Calculated properties

With G0W0@ωB97X-D3(BJ)//ωB97X-D3(BJ), we obtain for gaseous RhCp(CO)2 (name: dicarbonyl(cyclopentadienyl)rhodium) (remark: not checked against measurements) an ionization energy of occupied level 7, counted from the highest, degenerate levels grouped of 13.5 eV, an ionization energy of occupied level 8, counted from the highest, degenerate levels grouped of 14.0 eV, an ionization energy of occupied level 9, counted from the highest, degenerate levels grouped of 14.4 eV, an ionization energy of occupied level 10, counted from the highest, degenerate levels grouped of 15.4 eV, an ionization energy of occupied level 11, counted from the highest, degenerate levels grouped of 15.7 eV and an ionization energy of occupied level 12, counted from the highest, degenerate levels grouped of 15.8 eV.
With G0W0@ωB97X-D3(BJ)//ωB97X-D3(BJ), we obtain for gaseous Rh(hfac) (name: (hexafluoroacetylacetonato)rhodium) (remark: not checked against measurements; a ground state's spin is unsure) an ionization energy of occupied level 7, counted from the highest, degenerate levels grouped of 10.3 eV, an ionization energy of occupied level 8, counted from the highest, degenerate levels grouped of 10.7 eV, an ionization energy of occupied level 9, counted from the highest, degenerate levels grouped of 11.2 eV, an ionization energy of occupied level 10, counted from the highest, degenerate levels grouped of 11.9 eV, an ionization energy of occupied level 11, counted from the highest, degenerate levels grouped of 12.1 eV and an ionization energy of occupied level 12, counted from the highest, degenerate levels grouped of 12.4 eV.
With G0W0@ωB97X-D3(BJ)//ωB97X-D3(BJ), we obtain for gaseous BMe2Cl (name: chlorodimethylborane) an ionization energy of occupied level 7, counted from the highest, degenerate levels grouped of 14.9 eV, an ionization energy of occupied level 8, counted from the highest, degenerate levels grouped of 15.2 eV and an ionization energy of occupied level 9, counted from the highest, degenerate levels grouped of 16.3 eV.
With G0W0@ωB97X-D3(BJ)//ωB97X-D3(BJ), we obtain for gaseous Nb(SiH3)F4 (name: tetrafluoro(silyl)niobium) (remark: not checked against measurements) an ionization energy of occupied level 7, counted from the highest, degenerate levels grouped of 16.7 eV, an ionization energy of occupied level 8, counted from the highest, degenerate levels grouped of 16.9 eV, an ionization energy of occupied level 9, counted from the highest, degenerate levels grouped of 17.2 eV, an ionization energy of occupied level 10, counted from the highest, degenerate levels grouped of 17.7 eV, an ionization energy of occupied level 11, counted from the highest, degenerate levels grouped of 18.4 eV and an ionization energy of occupied level 12, counted from the highest, degenerate levels grouped of 35.8 eV.
Calculations on gaseous RhH(PF3) (name: hydrido(trifluorophosphine)rhodium) with G0W0@ωB97X-D3(BJ)//ωB97X-D3(BJ) (remark: not checked against measurements) yield an ionization energy of occupied level 7, counted from the highest, degenerate levels grouped of 15.4 eV, an ionization energy of occupied level 8, counted from the highest, degenerate levels grouped of 15.9 eV, an ionization energy of occupied level 9, counted from the highest, degenerate levels grouped of 17.0 eV, an ionization energy of occupied level 10, counted from the highest, degenerate levels grouped of 18.3 eV, an ionization energy of occupied level 11, counted from the highest, degenerate levels grouped of 19.0 eV and an ionization energy of occupied level 12, counted from the highest, degenerate levels grouped of 22.2 eV.
With G0W0@ωB97X-D3(BJ)//ωB97X-D3(BJ), we obtain for gaseous SiHFClI (name: chlorofluoroiodosilane) an ionization energy of occupied level 7, counted from the highest, degenerate levels grouped of 16.7 eV, an ionization energy of occupied level 8, counted from the highest, degenerate levels grouped of 16.8 eV and an ionization energy of occupied level 9, counted from the highest, degenerate levels grouped of 19.2 eV.
Calculations on gaseous P(iPr)Cl2 (name: dichloro(isopropyl)phosphine) with G0W0@ωB97X-D3(BJ)//ωB97X-D3(BJ) yield an ionization energy of occupied level 7, counted from the highest, degenerate levels grouped of 14.2 eV, an ionization energy of occupied level 8, counted from the highest, degenerate levels grouped of 14.4 eV, an ionization energy of occupied level 9, counted from the highest, degenerate levels grouped of 14.9 eV, an ionization energy of occupied level 10, counted from the highest, degenerate levels grouped of 15.7 eV, an ionization energy of occupied level 11, counted from the highest, degenerate levels grouped of 16.2 eV and an ionization energy of occupied level 12, counted from the highest, degenerate levels grouped of 18.4 eV.
Calculations on gaseous WF2Cl (name: chlorodifluorotungsten) with G0W0@ωB97X-D3(BJ)//ωB97X-D3(BJ) (remark: not checked against measurements) yield an ionization energy of occupied level 7, counted from the highest, degenerate levels grouped of 13.9 eV, an ionization energy of occupied level 8, counted from the highest, degenerate levels grouped of 15.3 eV, an ionization energy of occupied level 9, counted from the highest, degenerate levels grouped of 15.9 eV, an ionization energy of occupied level 10, counted from the highest, degenerate levels grouped of 16.3 eV, an ionization energy of occupied level 11, counted from the highest, degenerate levels grouped of 16.7 eV and an ionization energy of occupied level 12, counted from the highest, degenerate levels grouped of 25.1 eV.
With G0W0@ωB97X-D3(BJ)//ωB97X-D3(BJ), we obtain for gaseous Ru(EtCp)Me (name: (ethylcyclopentadienyl)(methyl)ruthenium) (remark: not checked against measurements) an ionization energy of occupied level 7, counted from the highest, degenerate levels grouped of 12.5 eV, an ionization energy of occupied level 8, counted from the highest, degenerate levels grouped of 12.8 eV, an ionization energy of occupied level 9, counted from the highest, degenerate levels grouped of 13.2 eV, an ionization energy of occupied level 10, counted from the highest, degenerate levels grouped of 13.3 eV, an ionization energy of occupied level 11, counted from the highest, degenerate levels grouped of 14.0 eV and an ionization energy of occupied level 12, counted from the highest, degenerate levels grouped of 14.7 eV.
With G0W0@ωB97X-D3(BJ)//ωB97X-D3(BJ), we obtain for gaseous CrI2 (name: chromium diiodide) (remark: not checked against measurements) an ionization energy of occupied level 7, counted from the highest, degenerate levels grouped of 10.6 eV, an ionization energy of occupied level 8, counted from the highest, degenerate levels grouped of 10.7 eV, an ionization energy of occupied level 9, counted from the highest, degenerate levels grouped of 11.4 eV, an ionization energy of occupied level 10, counted from the highest, degenerate levels grouped of 11.4 eV, an ionization energy of occupied level 11, counted from the highest, degenerate levels grouped of 11.6 eV and an ionization energy of occupied level 12, counted from the highest, degenerate levels grouped of 11.7 eV.
With G0W0@ωB97X-D3(BJ)//ωB97X-D3(BJ), we obtain for gaseous CCl3O (name: trichloromethoxy radical) (remark: not checked against measurements) an ionization energy of occupied level 7, counted from the highest, degenerate levels grouped of 12.9 eV, an ionization energy of occupied level 8, counted from the highest, degenerate levels grouped of 13.0 eV, an ionization energy of occupied level 9, counted from the highest, degenerate levels grouped of 13.3 eV, an ionization energy of occupied level 10, counted from the highest, degenerate levels grouped of 13.4 eV, an ionization energy of occupied level 11, counted from the highest, degenerate levels grouped of 13.7 eV and an ionization energy of occupied level 12, counted from the highest, degenerate levels grouped of 14.7 eV.
Calculations on gaseous COBr (name: bromooxocarbon) with G0W0@ωB97X-D3(BJ)//ωB97X-D3(BJ) (remark: not checked against measurements) yield an ionization energy of occupied level 7, counted from the highest, degenerate levels grouped of 17.2 eV, an ionization energy of occupied level 8, counted from the highest, degenerate levels grouped of 19.7 eV, an ionization energy of occupied level 9, counted from the highest, degenerate levels grouped of 24.5 eV, an ionization energy of occupied level 10, counted from the highest, degenerate levels grouped of 25.2 eV and an ionization energy of occupied level 11, counted from the highest, degenerate levels grouped of 35.7 eV.
Calculations on gaseous Si(OH)(OEt) (name: ethoxo(hydroxo)silicon) with G0W0@ωB97X-D3(BJ)//ωB97X-D3(BJ) yield an ionization energy of occupied level 7, counted from the highest, degenerate levels grouped of 14.3 eV, an ionization energy of occupied level 8, counted from the highest, degenerate levels grouped of 14.9 eV, an ionization energy of occupied level 9, counted from the highest, degenerate levels grouped of 16.3 eV, an ionization energy of occupied level 10, counted from the highest, degenerate levels grouped of 16.8 eV and an ionization energy of occupied level 11, counted from the highest, degenerate levels grouped of 18.7 eV.
Calculations on gaseous Sn(O)Me (name: methyloxotin) with G0W0@ωB97X-D3(BJ)//ωB97X-D3(BJ) (remark: not checked against measurements) yield an ionization energy of occupied level 7, counted from the highest, degenerate levels grouped of 14.5 eV, an ionization energy of occupied level 8, counted from the highest, degenerate levels grouped of 14.5 eV, an ionization energy of occupied level 9, counted from the highest, degenerate levels grouped of 14.9 eV, an ionization energy of occupied level 10, counted from the highest, degenerate levels grouped of 22.5 eV, an ionization energy of occupied level 11, counted from the highest, degenerate levels grouped of 26.5 eV and an ionization energy of occupied level 12, counted from the highest, degenerate levels grouped of 28.5 eV.
Calculations on gaseous Ta(SiMe3)Cl4 (name: tetrachloro(trimethylsilyl)tantalum) with G0W0@ωB97X-D3(BJ)//ωB97X-D3(BJ) (remark: not checked against measurements) yield an ionization energy of occupied level 7, counted from the highest, degenerate levels grouped of 12.7 eV, an ionization energy of occupied level 8, counted from the highest, degenerate levels grouped of 12.9 eV, an ionization energy of occupied level 9, counted from the highest, degenerate levels grouped of 13.4 eV, an ionization energy of occupied level 10, counted from the highest, degenerate levels grouped of 13.7 eV, an ionization energy of occupied level 11, counted from the highest, degenerate levels grouped of 13.7 eV and an ionization energy of occupied level 12, counted from the highest, degenerate levels grouped of 14.0 eV.
With G0W0@ωB97X-D3(BJ)//ωB97X-D3(BJ), we obtain for gaseous AlH(NiPr2) (name: (diisopropylamido)hydridoaluminium) (remark: not checked against measurements) an ionization energy of occupied level 7, counted from the highest, degenerate levels grouped of 12.0 eV, an ionization energy of occupied level 8, counted from the highest, degenerate levels grouped of 12.1 eV, an ionization energy of occupied level 9, counted from the highest, degenerate levels grouped of 12.3 eV, an ionization energy of occupied level 10, counted from the highest, degenerate levels grouped of 12.7 eV, an ionization energy of occupied level 11, counted from the highest, degenerate levels grouped of 13.7 eV and an ionization energy of occupied level 12, counted from the highest, degenerate levels grouped of 13.8 eV.
Calculations on gaseous InCl(NEt2) (name: chloro(diethylamido)indium) with G0W0@ωB97X-D3(BJ)//ωB97X-D3(BJ) (remark: not checked against measurements) yield an ionization energy of occupied level 7, counted from the highest, degenerate levels grouped of 12.5 eV, an ionization energy of occupied level 8, counted from the highest, degenerate levels grouped of 12.9 eV, an ionization energy of occupied level 9, counted from the highest, degenerate levels grouped of 12.9 eV, an ionization energy of occupied level 10, counted from the highest, degenerate levels grouped of 13.6 eV, an ionization energy of occupied level 11, counted from the highest, degenerate levels grouped of 13.6 eV and an ionization energy of occupied level 12, counted from the highest, degenerate levels grouped of 13.9 eV.
With G0W0@ωB97X-D3(BJ)//ωB97X-D3(BJ), we obtain for gaseous RuCpCl (name: chloro(cyclopentadienyl)ruthenium) (remark: not checked against measurements) an ionization energy of occupied level 7, counted from the highest, degenerate levels grouped of 13.9 eV, an ionization energy of occupied level 8, counted from the highest, degenerate levels grouped of 14.1 eV, an ionization energy of occupied level 9, counted from the highest, degenerate levels grouped of 15.0 eV, an ionization energy of occupied level 10, counted from the highest, degenerate levels grouped of 18.6 eV, an ionization energy of occupied level 11, counted from the highest, degenerate levels grouped of 19.0 eV and an ionization energy of occupied level 12, counted from the highest, degenerate levels grouped of 23.3 eV.
Calculations on gaseous SiF3(iPr-amd) (name: (N,N'-diisopropylacetamidinato)trifluorosilane) with G0W0@ωB97X-D3(BJ)//ωB97X-D3(BJ) yield an ionization energy of occupied level 7, counted from the highest, degenerate levels grouped of 13.2 eV, an ionization energy of occupied level 8, counted from the highest, degenerate levels grouped of 13.4 eV, an ionization energy of occupied level 9, counted from the highest, degenerate levels grouped of 13.6 eV, an ionization energy of occupied level 10, counted from the highest, degenerate levels grouped of 13.9 eV, an ionization energy of occupied level 11, counted from the highest, degenerate levels grouped of 13.9 eV and an ionization energy of occupied level 12, counted from the highest, degenerate levels grouped of 14.5 eV.
With G0W0@ωB97X-D3(BJ)//ωB97X-D3(BJ), we obtain for gaseous Ir(SiH3)(CO)4 (name: tetracarbonyl(silyl)iridium) (remark: not checked against measurements) an ionization energy of occupied level 7, counted from the highest, degenerate levels grouped of 16.8 eV, an ionization energy of occupied level 8, counted from the highest, degenerate levels grouped of 17.1 eV, an ionization energy of occupied level 9, counted from the highest, degenerate levels grouped of 18.0 eV, an ionization energy of occupied level 10, counted from the highest, degenerate levels grouped of 19.3 eV, an ionization energy of occupied level 11, counted from the highest, degenerate levels grouped of 20.1 eV and an ionization energy of occupied level 12, counted from the highest, degenerate levels grouped of 35.0 eV.
With G0W0@ωB97X-D3(BJ)//ωB97X-D3(BJ), we obtain for gaseous Ru(CO)2(PMe3) (name: dicarbonyl(trimethylphosphine)ruthenium) (remark: not checked against measurements) an ionization energy of occupied level 7, counted from the highest, degenerate levels grouped of 14.0 eV, an ionization energy of occupied level 8, counted from the highest, degenerate levels grouped of 14.2 eV, an ionization energy of occupied level 9, counted from the highest, degenerate levels grouped of 14.2 eV, an ionization energy of occupied level 10, counted from the highest, degenerate levels grouped of 14.4 eV, an ionization energy of occupied level 11, counted from the highest, degenerate levels grouped of 14.6 eV and an ionization energy of occupied level 12, counted from the highest, degenerate levels grouped of 14.7 eV.
With G0W0@ωB97X-D3(BJ)//ωB97X-D3(BJ), we obtain for gaseous WFCl5 (name: pentachlorofluorotungsten) (remark: not checked against measurements) an ionization energy of occupied level 7, counted from the highest, degenerate levels grouped of 14.2 eV, an ionization energy of occupied level 8, counted from the highest, degenerate levels grouped of 14.6 eV, an ionization energy of occupied level 9, counted from the highest, degenerate levels grouped of 15.4 eV, an ionization energy of occupied level 10, counted from the highest, degenerate levels grouped of 15.5 eV, an ionization energy of occupied level 11, counted from the highest, degenerate levels grouped of 16.3 eV and an ionization energy of occupied level 12, counted from the highest, degenerate levels grouped of 17.4 eV.
Calculations on gaseous SiMe2(SiH3) (name: dimethyl(silyl)silicon) with G0W0@ωB97X-D3(BJ)//ωB97X-D3(BJ) (remark: not checked against measurements) yield an ionization energy of occupied level 7, counted from the highest, degenerate levels grouped of 14.5 eV, an ionization energy of occupied level 8, counted from the highest, degenerate levels grouped of 15.0 eV, an ionization energy of occupied level 9, counted from the highest, degenerate levels grouped of 15.5 eV, an ionization energy of occupied level 10, counted from the highest, degenerate levels grouped of 17.9 eV, an ionization energy of occupied level 11, counted from the highest, degenerate levels grouped of 22.3 eV and an ionization energy of occupied level 12, counted from the highest, degenerate levels grouped of 22.9 eV.
Calculations on gaseous Mn(EtCp)2 (name: bis(ethylcyclopentadienyl)manganese) with G0W0@ωB97X-D3(BJ)//ωB97X-D3(BJ) (remark: not checked against measurements; a ground state's spin is unsure) yield an ionization energy of occupied level 7, counted from the highest, degenerate levels grouped of 8.7 eV, an ionization energy of occupied level 8, counted from the highest, degenerate levels grouped of 8.8 eV, an ionization energy of occupied level 9, counted from the highest, degenerate levels grouped of 9.0 eV, an ionization energy of occupied level 10, counted from the highest, degenerate levels grouped of 12.1 eV, an ionization energy of occupied level 11, counted from the highest, degenerate levels grouped of 12.4 eV and an ionization energy of occupied level 12, counted from the highest, degenerate levels grouped of 12.9 eV.